Calculated properties

We ran r²SCAN ΔSCF on r²SCAN+rVV10 geometries on a C atom (in C6H17HfN2O; bonded to 3 H and C; one of 2 alike) of the adsorbed product of the step O-Hf(NEtMe)3* + H2O → O-Hf(NEtMe)2(OH)* + HNEtMe (earlier: Hf(NEtMe)4 binds at O-H and loses NEtMe as HNEtMe) on hydroxylated hexagonal La₂O₃(0001) surface at a coverage of 10.0 OH nm⁻² (adsorbed at a surface density of 0.83 × 10¹⁴ per cm²) (remark: its lab check passed, but had no case like this; one of several forms of this termination; the surface is metastable, as it has a lower form; the product may have lower forms; a little less sure, as it converged slowly) and found that its core-level C 1s binding energy (from the vacuum level of the adsorbate-free surface, calibrated to one measured line) is 288.68 eV.
When a C atom (bonded to 3 H and N; one of 2 alike) of intact adsorbed SiMe3(NMe2) on clean Ta(110) (adsorbed at a surface density of 0.81 × 10¹⁴ per cm²) is calculated with PBEsol ΔSCF on r²SCAN+rVV10 geometries (remark: its lab check passed, but had no case like this), the core-level C 1s binding energy (from the Fermi level, calibrated to one measured line) is 285.76 eV.